At the r2SCAN level, SnPtMg$_{2}$La (I4mm, No. 107) shows a width of the photon-energy range with hyperbolic dispersion of 0.00 eV and an avg. Im ε$_{inter}$ for λ from 800 to 2500 nm of 25. According to r2SCAN, Ni$_{3}$MnSr$_{2}$Ge$_{4}$ (P$\bar{4}$m2, No. 115) has an electric field gradient (EFG) V$_{zz}$ at strontium nuclei of 1.48 ×10²¹ V/m², an EFG asymmetry (Sr) of 0.01, an absolute value of the nuclear quadrupole coupling constant of strontium of 10.9 MHz, a max. NQR freq. (Sr) of 1.82 MHz, an electric field gradient (EFG) V$_{zz}$ at manganese nuclei of 1.88 ×10²¹ V/m² and an EFG asymmetry (Mn) of 0.00. According to r2SCAN+rVV10, HgRb$_{2}$TeSe (P2$_{1}$/m, No. 11) has a number of 5p electrons per tellurium atom in filled states of 5.0, a centre of gravity of the occupied Te 5p states with respect to the top of the valence band of -1.68 eV, a number of 4p electrons per selenium atom in filled states of 5.2 and a centre of gravity of the occupied Se 4p states with respect to the top of the valence band of -1.13 eV. According to r2SCAN+rVV10, rhombohedral CsAuBr2 (R-3m) has an E_above_hull of 195 meV per atom, an energy of cohesion of 2.85 eV/atom, a ρ of 3.75 g/cc and a formation enthalpy with spin-orbit coupling of -0.942 eV/atom. At the r2SCAN level, Cu$_{5}$Pt$_{5}$Sr$_{2}$ (Pmmm, No. 47) shows a g(E$_{F}$) of 0.34 per eV per atom. At the r2SCAN+rVV10 level, C$_{23}$H$_{12}$OS$_{2}$ (C2, No. 5) shows an effective mass of holes in the b direction of 7.7 m₀ and a hole effective mass along the c axis of 10 m₀. At the r2SCAN+rVV10 level, Rb$_{7}$O$_{2}$Br$_{3}$ (I4/mmm, No. 139) shows a formation enthalpy of -1.6 eV/atom. At the r2SCAN level, ThEuGe$_{2}$O$_{7}$ (C2, No. 5) shows a Eu 5d partial density of states at the Fermi level per eV per Eu atom of 0.004, a Eu 4f partial density of states at the Fermi level per eV per Eu atom of 1.38, a Th 6d partial density of states at the Fermi level per eV per Th atom of 0.004, a Th 5f partial density of states at the Fermi level per eV per Th atom of 0.005, a Ge 4s partial density of states at the Fermi level per eV per Ge atom of 0.001 and a Ge 4p partial density of states at the Fermi level per eV per Ge atom of 0.001. At the r2SCAN level, NaBiSe$_{2}$O$_{8}$ (C2/m, No. 12) shows a stiffness coefficient c$_{11}$ of 31.8 GPa, a stiffness coefficient c$_{12}$ of 13.2 GPa, a stiffness coefficient c$_{13}$ of 13.6 GPa, a stiffness coefficient c$_{22}$ of 93.4 GPa, a stiffness coefficient c$_{23}$ of 27.0 GPa and a stiffness coefficient c$_{33}$ of 40.0 GPa. At the r2SCAN level, Pb$_{2}$Sr$_{3}$Ra (Pmc2$_{1}$, No. 26) shows a formation enthalpy of -0.7 eV/atom. At the r2SCAN level, BaF$_{3}$ (R$\bar{3}$m, No. 166) shows a mean atomic volume of 15 Å^3/atom. According to r2SCAN, Zn$_{2}$AuZr (F$\bar{4}$3m, No. 216) has an average net Bader charge per Zr atom of 1.59 e, an average net Bader charge per Au atom of -1.40 e and an average net Bader charge per Zn atom of -0.09 e. At the r2SCAN level, ZrNiPtZn (I-4m2) shows a plasma frequency of 2.77 eV, a square root of the mean-square Fermi velocity of 3.57 ×10⁵ m/s, an interconnect figure of merit ρλ of 25.3 ×10⁻¹⁶ Ω m², a ħω_p,min of 2.65 eV, a largest principal plasma frequency of 3.00 eV and an electrical resistivity times electron mean free path (ρ·λ) for transport along the best axis of 22.0 ×10⁻¹⁶ Ω m². At the r2SCAN level, AlBa$_{2}$Ge$_{2}$ (Ibam, No. 72) shows a stiffness coefficient c$_{11}$ of 56.3 GPa, a stiffness coefficient c$_{12}$ of 22.7 GPa, a stiffness coefficient c$_{13}$ of 19.8 GPa, a stiffness coefficient c$_{22}$ of 58.7 GPa, a stiffness coefficient c$_{23}$ of 16.9 GPa and a stiffness coefficient c$_{33}$ of 75.6 GPa. At the r2SCAN+rVV10 level, Gd$_{2}$TeI$_{2}$ (R$\bar{3}$m, No. 166) shows a mean atomic volume of 35 Å^3/atom. According to r2SCAN, In$_{9}$Cu$_{2}$Ca$_{3}$ (Immm, No. 71) has a worst-axis ρ$_{0λ}$ of 27.5 ×10⁻¹⁶ Ω m². According to HSE06, Fr2KHoCl6 (Fm-3m) (remark: 4f levels left out) has a calculated E$_{gap}$ of 6.4 eV. At the r2SCAN level, Ga$_{2}$IrTi (Cmcm, No. 63) shows a ⟨V$_{Bader}$⟩(Ti) of 11.1 Å^3, a ⟨V$_{Bader}$⟩(Ir) of 22.6 Å^3 and a ⟨V$_{Bader}$⟩(Ga) of 14.3 Å^3. At the r2SCAN+rVV10 level, Ti$_{3}$TeS$_{8}$ (R$\bar{3}$m, No. 166) shows a hole effective mass in the ab plane of 0.80 m₀ and a hole effective mass along the c axis of 9.3 m₀. At the r2SCAN level, Hf2FeRu (P4/mmm) shows a ⟨V$_{Bader}$⟩(Hf) of 13.4 Å^3, a ⟨V$_{Bader}$⟩(Fe) of 16.8 Å^3 and a ⟨V$_{Bader}$⟩(Ru) of 21.3 Å^3. At the r2SCAN+rVV10 level, RbUH2Br8 (P-1) shows an average electron effective mass of 13.00 m₀. According to r2SCAN, RhNi$_{2}$Zr$_{2}$ (P4/mbm, No. 127) has an interband ε$_{2}$ at 0.5 eV of 83, an interband ε$_{2}$ at 0.75 eV of 40, an interband ε$_{2}$ at 1 eV of 34, an interband ε$_{2}$ at 1.25 eV of 32, an interband ε$_{2}$ at 1.5 eV of 29 and an interband ε$_{2}$ at 2 eV of 17. According to r2SCAN, GaPtIrMn (I$\bar{4}$m2, No. 119) has an unscreened Drude plasma frequency ħω_p of 3.59 eV, a lowest principal unscreened plasma frequency of 3.10 eV, an energy of the lowest plasmon mode of 17.41 eV, an opaque-surface solar absorptance α$_{sol}$ of 42 %, a daylight transmission at 10 nm thickness of 14 % and a width of the photon-energy range with hyperbolic dispersion of 0.00 eV. According to r2SCAN+U+rVV10 shifted to the HSE06 gap, Rb3Mo2Br9 (P63/mmc) has an ordinary refractive index at 589 nm of 2.00 and a real part of the refractive index for E ∥ c at 589 nm of 2.02.